[DFT (PBEsol)] GaAlInN3 (P3m1): calculated band-gap energy = 1.39 eV